{"formula": "LaCoGeN", "sg": "P4/nmm, #129", "xc": "DFT-HSE06", "calculated VBM–CBM gap [eV]": 0.0}
{"formula": "La4Zn4Al3In", "sg": "Pm", "case": "-2.25% uniaxial strain along [100], other dimensions held", "xc": "HISS", "electronic density of states near the Fermi level (within about 0.4 eV) [states/eV per atom]": 0.402, "E_strained − E_unstrained [meV per atom]": 4.426, "uniaxial normal stress (compression negative) [GPa]": -2.755}